## NbW3Si8 [P4/mmm], neutral W vacancy (site 2 of 2), 48-atom cell
PBEsol results
density of states within about 0.4 eV of the Fermi energy: 0.237 states/eV per atom

## orthorhombic Cu$_2$GeSe$_3$, Si substituting for Ge, 1 in every 5 substituted
vdW-DF-cx results
density of states within about 0.4 eV of the Fermi energy: 0.197 states/eV per atom

## RhSi$_2$ [Cmce, No. 64]
r2SCAN+D3(BJ) results
remark: doubtful
density of states within about 0.4 eV of the Fermi energy: 0.298 states/eV per atom

## HfNi$_2$B$_2$ [I4/mmm, No. 139]
HSE12s results
density of states within about 0.4 eV of the Fermi energy: 0.359 states/eV per atom

## AgCu$_5$P [P4/mmm, No. 123], neutral vacancy on the Cu sublattice (11-fold site), simulation box of 28 atoms
MVS results
density of states within about 0.4 eV of the Fermi energy: 0.319 states/eV per atom

## Y2Pt3Al [P63/mmc], Ge substituting for Al, 25% Ge
PBEsol results
density of states within about 0.4 eV of the Fermi energy: 0.474 states/eV per atom

## Ti$_2$Ag [I4/mmm, No. 139]
WC results
density of states within about 0.4 eV of the Fermi energy: 0.788 states/eV per atom

## hcp Ru [P6$_3$/mmc, No. 194]
PBEsol results
density of states within about 0.4 eV of the Fermi energy: 0.785 states/eV per atom

## Ti$_2$GaN [P6$_3$/mmc, No. 194], In substituting for Ga, 1 in every 8 substituted
r2SCAN results
density of states within about 0.4 eV of the Fermi energy: 0.426 states/eV per atom

## Zr$_2$Ta$_2$MoC$_5$ [Imm2, No. 44], Se substituting for C (site 2 of 5), 1 in every 15 substituted
r2SCAN+SOC results
density of states within about 0.4 eV of the Fermi energy: 0.329 states/eV per atom

## AgCu$_8$In$_3$ [P3m1, No. 156], neutral vacancy on the Cu sublattice (site 2 of 4), simulation box of 36 atoms
r2SCAN results
density of states within about 0.4 eV of the Fermi energy: 0.304 states/eV per atom

## V$_{10}$Si$_6$C [P$\bar{3}$1m, No. 162], neutral C-on-Si antisite, simulation box of 34 atoms
r2SCAN results
density of states within about 0.4 eV of the Fermi energy: 0.638 states/eV per atom

## BaGe$_3$ [I4/mmm, No. 139], neutral C at an interstitial site, simulation box of 32 atoms
HSE06 results
density of states within about 0.4 eV of the Fermi energy: 0.301 states/eV per atom

## Ba$_5$Au$_2$Ga [Fmmm, No. 69], Cu substituting for Au, 1 in every 8 substituted
vdW-DF-C09 results
density of states within about 0.4 eV of the Fermi energy: 0.942 states/eV per atom

## CaCu$_2$Zn$_2$ [I4/mmm, No. 139]
vdW-DF results
density of states within about 0.4 eV of the Fermi energy: 0.442 states/eV per atom

## AuCu5Sn4Bi2 [P3m1], neutral Bi vacancy (next to 6 Cu), 36-atom cell
r2SCAN results
density of states within about 0.4 eV of the Fermi energy: 0.369 states/eV per atom